Simulation summary

diffusion of the pair of substitutional Cl and a vacancy on Cu sites along the (112)[1-10] symmetric tilt grain boundary in θ-CuAl2 by RPBE (remark: not checked against measurements; the defect's lowest form includes an antisite, and might come apart) → segregation energy from the same defect in bulk CuAl2 (negative if bound) -1.21 eV